DFT-r2SCAN predicts that an In atom (bonded to 6 O; 3.39 Å from the defect) at an O vacancy with one H 3.3 Å away (charge -1; as H on metal; the missing O was bonded to 3 In; the metals nearest to the vacant site are In at 1.4 Å, In at 1.9 Å, In at 2.3 Å, In at 3.1 Å and In at 3.8 Å) in amorphous form of In2O3 (remark: not checked against measurements; a learned potential made the glass; metals trap two of the electrons, and in HSE06 such forms are almost never as stable as charge +1; without the cell's charged background, about 0.2 eV higher per unit of positive charge; with the core hole its sign may differ) has an initial-state In 1s binding-energy shift (relative to its element's mean in the defect-free film) of -0.02 eV and an initial-state In 1s binding-energy shift (relative to the same atom without the defect) of 0.18 eV.
PBE0-D3(BJ)//ωB97X-D3(BJ) predicts that the formation of Rh(GeH2Cl)(CO)2 from RhCl(CO)2 and GeH2 via gas-phase insertion (remark: the same calculation in ωB97M-V missed its lab check on transition metals' reaction enthalpies; the bond is only partly broken in the product) has a reaction enthalpy at 298 K of -254.4 kJ/mol.
DFT-r2SCAN gives Ge on Ga's site with added H near the interface of SiO2 on the polar faces of GaN (3.2 Å into the GaN from interface 1, the Ga face, (0001), of GaN against SiO2) (remark: one site in one model; not checked against measurements) a binding energy (positive if bound) relative to interstitial H 4.8 Å into the GaN (Fermi level at the VBM of GaN) of 0.18 eV, a binding energy (positive if bound) relative to interstitial H 4.8 Å into the GaN (Fermi level at mid-gap of GaN) of 0.18 eV and a binding energy (positive if bound) relative to interstitial H 4.8 Å into the GaN (Fermi level at the CBM of GaN) of 0.38 eV.
PBEsol on HSE06 geometries predicts that the B-Sc pair (BSi–ScSi) in 4H-SiC (space group No. 186) (polytype: 4H, defect charge: -1, total spin: 1/2, sites: hexagonal Si and quasi-cubic Si, approx. defect point group: Cs) has a net spin on all the B atoms of 0.01 electrons, a net spin on all the C atoms of 0.83 electrons, a net spin on all the Sc atoms of 0.11 electrons and a net spin on all the Si atoms of 0.06 electrons.
B3LYP-D4/C-PCM gives the aqueous cleavage of the Si-O bond of SiH(CH3)2-OSiH3 (a cluster model of a silylated oxide or low-k film) by HF with H3O⁺ (direct reaction with 1 M pre-associated etchant without forming an adduct, 3 extra explicit solvent waters) (remark: this method missed its lab check) a Gibbs energy rise at 25 °C (between the two points that set ωB97M-V's barrier) of 86.3 kJ/mol.
DFT-r2SCAN gives Sn interstitial in a-TiO2 (+4 charge state, Fermi level at the middle of the gap, averaged over supercells using the most stable site in each) (remark: not checked against measurements; a learned potential made the glass) a solution energy (against bulk Sn) of -3.42 eV and a solution energy (against a free Sn atom) of -6.55 eV.
optB88-vdW//rev-vdW-DF2 gives RhCp(CO)2 adsorbed on Rh(211) precovered with 11.2 H per nm² (1.78 nm² cell) (remark: the same calculation in rev-vdW-DF2 missed its lab check on clean surfaces; an adsorbate's ring lies on the surface, and has nearly left its metal; a bond is so stretched that an adsorbate may be little more than its pieces; it may split as it lands) a change in adsorption energy from the clean surface (positive if weaker) of 1.27 eV.
r²SCAN+rVV10//rev-vdW-DF2 predicts that the surface step H2O* + O* → 2 OH* on the Ir(111) surface at a preadsorbed O coverage of 9.7 nm⁻² (1.03 nm² of surface per periodic cell) (remark: the same calculation in rev-vdW-DF2 missed its lab check on clean surfaces' barriers; the layer rearranges into a higher form than its reference, and a lower one may exist; the search may have missed a lower arrangement of the layer) has an activation barrier from the separately adsorbed reactants of 0.28 eV, a reverse activation barrier from the separately adsorbed products of 0.03 eV and an energy of the transition state less that on the clean surface, both relative to the gas of 1.23 eV.
DD-r²SCAN gives Sb on Si's site next to Te on Si's site in diamond cubic Si (space group Fd-3m) (net spin 0 μB at charge +3 and 1 μB at charge +2) (remark: the pair isn't bound at some charges; such values missed their lab check) a relaxation energy (charge +3, from the geometry of charge +2) of 0.22 eV, a Huang Rhys factor (charge +3, from the geometry of charge +2) of 13, an effective phonon energy (charge +3, along the +3/+2 configuration coordinate) of 16 meV, a relaxation energy (charge +2, from the geometry of charge +3) of 0.17 eV, a Huang Rhys factor (charge +2, from the geometry of charge +3) of 14 and an effective phonon energy (charge +2, along the +3/+2 configuration coordinate) of 12 meV.
harmonic transition-state theory on optB88-vdW//rev-vdW-DF2 gives the reaction Cu(Me-amd)* → Cu* + Me-amd* on Al-terminated θ-CuAl2(001) precovered with 21.9 Cu per nm² (1.46 nm² cell, Me-amd: N,N'-dimethylacetamidinate) (remark: the same calculation in rev-vdW-DF2 missed its lab check on clean surfaces' barriers; the surface itself rearranges; the layer rearranges into a lower form than its reference; an adsorbed state may be short-lived; the layer has a lower arrangement that the search missed; the barrier may be too high, as the path starts above the reactants' lowest state; counts from the reactant's rearranged layer; the top may be too high, as its layer is in a higher form than the reactant's; the layer is metastable; may be too fast, as any rise to the separated fragments isn't counted) a log10 of the forward rate constant in s⁻¹ (200 °C) of 4.5, a log10 of the forward rate constant in s⁻¹ (300 °C) of 6.0 and a log10 of the forward rate constant in s⁻¹ (400 °C) of 7.0.
DFT-HSE06 predicts that Sn on Si's site in ZrSiO4 (space group I41/amd) (remark: this charge state isn't settled) has a distance from the Sn atom to its nearest neighbour, O (charge -2) of 2.05 Å and a displacement of the Sn atom from the lattice site (charge -2) of 0.63 Å.
harmonic transition-state theory on r²SCAN+rVV10//rev-vdW-DF2 predicts that the reaction Ru(C2H5)Cp(CO)2* + H* → RuCp(CO)2* + C2H6* on Ru(10-15) precovered with 11.8 H per nm² (1.69 nm² of surface per periodic cell) (remark: the same calculation in rev-vdW-DF2 missed its lab check on clean surfaces' barriers; may be too fast, as any rise to the separated fragments isn't counted) has a log10 of the forward rate constant in s⁻¹ (200 °C, per site at unit coverages) of -2.2, a log10 of the forward rate constant in s⁻¹ (300 °C, per site at unit coverages) of 0.6 and a log10 of the forward rate constant in s⁻¹ (400 °C, per site at unit coverages) of 2.5.
rev-vdW-DF2 predicts that AlH(N(CH3)2)2 adsorbed on Al-terminated D023-ZrAl3(110) (remark: this method missed its lab check) has an adsorption energy (negative if bound) of -3.05 eV and a formation energy (against Al(s), CH4(g), NH3(g) and H2(g)) of 0.60 eV.
r²SCAN+rVV10//rev-vdW-DF2 predicts that atomic H adsorbed on Si-terminated TaSi2(10-12) precovered with 7.9 N per nm² (1.53 nm² cell) (remark: the same calculation in rev-vdW-DF2 missed its lab check on clean surfaces; the surface itself rearranges; the search may have missed a lower arrangement of the layer; may include a further rebuilding of the surface) has a formation energy (against H2(g)) of -1.32 eV and a change in adsorption energy from the clean surface (positive if weaker) of -0.86 eV.
ωB97M-V/SMD//B3LYP-D4 predicts that the aqueous cleavage of the Si-H bond of Si(SiH3)2(OH)-H (a cluster model of silicon) by HF2⁻ with NH4⁺ (3 further explicit waters, etchant at 1 mol/L, its parts already together, associative path) (remark: this method missed its lab check) has a Gibbs energy of the reactant complex relative to the separated reactants (25 °C) of 25.8 kJ/mol, a Gibbs energy of the first transition state relative to the separated reactants (Si-F forms and 2 H transfers, 25 °C) of 59.4 kJ/mol, a Gibbs energy of the intermediate relative to the separated reactants (adduct, 25 °C) of 37.5 kJ/mol, a Gibbs energy of the second transition state relative to the separated reactants (Si-H breaks and H transfer, 25 °C) of 72.3 kJ/mol and a Gibbs energy of the product complex relative to the separated reactants (25 °C) of -62.2 kJ/mol.
PBEsol on r²SCAN geometries predicts that vacancy-mediated migration of Ir in NbSi2 (space group No. 180) (Si sublattice, paired with V_Si, rich limits at the elemental references or the onset of spontaneous vacancy formation, other compounds not considered) (remark: the same calculation in r2SCAN missed its lab check; diffusion in real samples may be far faster) has an activation energy of diffusion with equilibrium vacancies (Nb-rich) of 2.22 eV and an activation energy of diffusion with equilibrium vacancies (Si-rich) of 3.21 eV.
RPBE gives sulfur segregated at the Ru(0001)∥TiN(001) coincidence interface (Γ = 1/1.01 atoms/nm², 16:11 interface supercell, twisted by 4.3°, TiN lattice strained 3.1% and -0.2%) (remark: the same calculation in r2SCAN missed its lab check; an idealized interface, with no sites tried inside the TiN) a Rice-Wang change in the work of separation per solute atom (negative if embrittling) (solute on the Ru fracture surface) of -2.30 eV.
HSE06//r²SCAN+rVV10 predicts that the reaction HBr(g) → HBr(surface, split or whole) on pristine monoclinic HfO2(-111) slab after adding 5.3 HBr per nm² as adsorbate (simulation cell with a 1.31 nm² cross-section parallel to the surface) (remark: not checked against measurements; a rebuilt layer, which a real surface needn't reach) has a mean reaction energy (from 3.1 per nm² up to this coverage) of -0.94 eV.
DFT-r2SCAN predicts that an In atom (bonded to 4 O; 3.26 Å from the defect) at an O vacancy with one H 2.6 Å away (charge -1; as H on metal; the missing O was bonded to 2 In and 1 Ga; the metals nearest to the vacant site are Ga at 1.6 Å, In at 1.9 Å, In at 2.0 Å, Ga at 3.6 Å and In at 3.7 Å) in amorphous oxide of In and Ga in the atomic ratio 1:1 (remark: not checked against measurements; a learned potential made the glass; metals trap two of the electrons, and in HSE06 such forms are almost never as stable as charge +1; without the cell's charged background, about 0.2 eV higher per unit of positive charge; with the core hole its sign may differ) has an initial-state In 1s binding-energy shift (relative to its element's mean in the defect-free film) of -0.06 eV and an initial-state In 1s binding-energy shift (relative to the same atom without the defect) of -0.04 eV.
DD-PBE0 on HSE06 geometries predicts that the Sn-vacancy pair (SnIn–VP) in cubic InP (space group No. 216) (+1 charge state, S = 1/2, symmetry close to Cs) (remark: this charge is never the stable one) has a net spin on all the In atoms of 0.49 electrons, a net spin on all the P atoms of 0.40 electrons and a net spin on all the Sn atoms of 0.11 electrons.
RPBE predicts that interfacial Si at coincident Cu(001)/TiN(001) (Γ = 1/0.83 atoms/nm², 13:9 interface supercell, twisted by 33.7°, TiN lattice strained 1.5% and 1.5%) (remark: the same calculation in r2SCAN missed its lab check; an idealized interface, with no sites tried inside the TiN) has a Rice-Wang change in the work of separation per solute atom (negative if embrittling) (solute on the TiN fracture surface) of 1.22 eV.
LAK ΔSCF on r²SCAN geometries predicts that a Ga atom (neighbours O at 1.85, 1.85, 1.87 and 1.87 Å; nearest metal Ga at 3.07 Å; 2.13 Å from the defect) at an O vacancy (charge +2; the missing O was bonded to 3 Ga; nearest metals Ga at 1.6 Å, Ga at 2.0 Å, Ga at 2.1 Å, In at 2.9 Å and Ga at 3.6 Å) in amorphous oxide of In and Ga in the atomic ratio 1:5 (remark: not checked against measurements; a learned potential made the glass; without the cell's charged background, about 0.2 eV higher per unit of positive charge) has a core-level Ga 2p binding-energy shift (relative to its element's mean in the defect-free film) of 0.90 eV.
HSE06 on r²SCAN geometries gives an O atom (bonded to 3 Ga and 1 Zn; 2.44 Å from the defect) at an O vacancy holding one H (charge -1; as H on metal; the missing O was bonded to 3 Ga; nearest metals Ga at 1.7 Å, Ga at 1.8 Å, Ga at 2.2 Å, Zn at 2.9 Å and Ga at 3.1 Å) in amorphous oxide of Ga and Zn in the atomic ratio 2:1 (remark: such values missed their lab check; a learned potential made the glass; metals trap two of the electrons) a quadrupole coupling C_Q of ¹⁷O of -2.82 MHz.
r²SCAN on r²SCAN+rVV10 geometries gives one N2 molecule in amorphous TiSi2O6 network (most favorable site in one cell, center to nearest glass atom 3.07 Å before insertion, shortest contact after insertion 2.94 Å for N–O) (remark: not checked against measurements; a learned potential made the glass) a solution energy (from the free gas, negative if bound) of -0.08 eV.
RPBE gives an O vacancy near the interface of amorphous SiO2 on monolayer MoS2 (4.5 Å into the amorphous SiO2 from interface 1, total charge 0, reaction: Si-Si + H2O → Si-OH + H-Si) (remark: one path at one site in one model; may include a change elsewhere in the stack; the reactants have a lower arrangement; not checked against measurements) a forward barrier of 2.33 eV.
r²SCAN with half a core hole gives an O atom (neighbours In at 2.07 Å (which has 5 O), In at 2.18 Å (6 O), In at 2.23 Å (5 O), In at 2.47 Å (6 O)) in a-In–Ga–Zn–O with cation ratio In:Ga:Zn = 5:1:3 (pristine, quenched model 6, 1 eV broadening, energies calibrated against the measured ZnO peak) (remark: such values missed their lab check; a learned potential made the glass) an onset of the O K-edge absorption (where the cross-section reaches 0.25 Mb) of 530.84 eV, a centroid of the O K-edge absorption (over 528 to 548 eV) of 538.25 eV, a peak energy of the O K-edge absorption (1st of 5 peaks) of 532.6 eV, a peak energy of the O K-edge absorption (2nd of 5 peaks) of 536.4 eV, a peak energy of the O K-edge absorption (3rd of 5 peaks) of 539.5 eV and a peak energy of the O K-edge absorption (4th of 5 peaks) of 543.5 eV.
rev-vdW-DF2 + harmonic transition-state theory gives fluorine diffusion from below toward the Nb(110) surface (F_sub → F_ads at 1.6 atoms nm⁻², minimum-energy sites, subsurface site taken within the first 2.15 Å) (remark: not checked against measurements) a log10 of the rate constant in s⁻¹ (200 °C) of 10.2, a log10 of the rate constant in s⁻¹ (300 °C) of 10.6 and a log10 of the rate constant in s⁻¹ (400 °C) of 10.9.
DFT-r2SCAN predicts that an O atom (bonded to 4 In; 2.75 Å from the defect) at an O vacancy holding one H (charge -1; as H on metal; the missing O was bonded to 4 In; nearest metals In at 1.7 Å, In at 2.4 Å, In at 2.5 Å, In at 2.5 Å and Zn at 2.8 Å) in amorphous oxide of In and Zn in the atomic ratio 2:1 (remark: not checked against measurements; a learned potential made the glass; it may ionize in a larger cell; metals trap two of the electrons, and in HSE06 such forms are almost never as stable as charge +1; includes a lasting rearrangement of the glass; without the cell's charged background, about 0.2 eV higher per unit of positive charge; with the core hole its sign may differ) has an initial-state O 1s binding-energy shift (relative to its element's mean in the defect-free film) of 0.36 eV and an initial-state O 1s binding-energy shift (relative to the same atom without the defect) of 0.25 eV.
DFT-HSE06 gives a complex of hydrogen with silicon-site boron close to where Si4O5N2 meets (001)-oriented Si (located in Si, interface 1 at a distance of 7.7 Å) (remark: one site in one model) a net spin moment (charge state -1) of 1 μB and a largest Hirshfeld spin of one atom, on Si (charge state -1) of 0.29 μB.
DFT-r2SCAN predicts that an O atom (bonded to 3 Ga; 3.34 Å from the defect) at interstitial H (charge -1; as a hydroxyl; nearest metals Ga at 2.5 Å, Ga at 2.5 Å, Ga at 2.8 Å, Ga at 2.9 Å and Ga at 3.1 Å) in amorphous form of Ga2O3 (remark: not checked against measurements; a learned potential made the glass; metals trap two of the electrons; without the cell's charged background, about 0.2 eV higher per unit of positive charge; with the core hole its sign may differ) has an initial-state O 1s binding-energy shift (relative to its element's mean in the defect-free film) of 0.01 eV and an initial-state O 1s binding-energy shift (relative to the same atom without the defect) of -0.12 eV.
G0W0@ωB97X-D3(BJ)//ωB97X-D3(BJ) gives gaseous Hf(OMe)4(thf) (name: tetramethoxo(tetrahydrofuran)hafnium) (remark: not checked against measurements) a binding energy of occupied level 25 (counted from the highest, with levels of like energy grouped) of 32.5 eV.
DFT-HSE06 predicts that interstitial O near the interface of amorphous HfO2 on amorphous InGaZnO4 (3.2 Å into the amorphous HfO2 from interface 2, bonded to 1 Hf + 1 O at charge +2, bonded to 1 Ga + 2 In + 1 Zn at charge -2) (remark: one site in one model; the defect moves or rebonds away from this site; its depth differs with its charge) has a net spin moment (charge state -1) of 1 μB, a length of the O atom's shortest bond, to Hf (charge state -1) of 2.011 Å, an intrinsic atomic orbital (IAO) charge of the O atom (charge state -1) of -0.84 e and a largest Hirshfeld spin of one atom, on O (charge state -1) of 0.50 μB.